isotropic Eliashberg theory in PBEsol predicts that Cd5AgNa2 in I4/mmm, no. 139 has a superconducting critical temperature T_c from the isotropic Eliashberg equations of 0.5 K.